First-principles data

According to transition-state theory on rev-vdW-DF2//r2SCAN+rVV10 (no better than guessing on published processes), the initial uptake of bis(diethylamino)silane after the inhibitor (dimethylamino)trimethylsilane (100 Pa; a layer with a one-molecule gap in each cell wherever it stays, which leaves SiOCH with none) on Cu(111) (bare) versus SiOCH, represented by methylated amorphous SiO2 with 2.8 Si–CH3 and 1.4 OH per nm² (precursor partial pressure 10 Pa) (remark: this method missed its lab check on sticking probabilities; first steps on ideal surfaces, not a film's selectivity; one patch of a glass that a learned potential made; the slab may have a lower form; this approach missed its lab check on selectivity; uptake on Cu(111) may be too high; uptake on SiOCH may be too high) has a log10 of the uptake rate ratio of Cu(111) to SiOCH at 150 °C of 2.6, a log10 of the uptake rate ratio of Cu(111) to SiOCH at 250 °C of 3.5 and a log10 of the uptake rate ratio of Cu(111) to SiOCH at 350 °C of 4.2.